crystal; symmetry; system; theory; result; observed
Si2CGe; P3m1; -; PBEsol; density of states N(E) averaged over approximately E_F ± 0.2 eV 0.195 states/eV per atom; -
wurtzite zinc sulfide; -; from an initial WZ structure; PET-OMat-S+D3(BJ) (machine-learned potential); formation energy per atom -0.87 eV per atom; ZnS (phase not stated): formation enthalpy -205.98 kJ/mol, or -1.0674 eV/atom (298.15 K)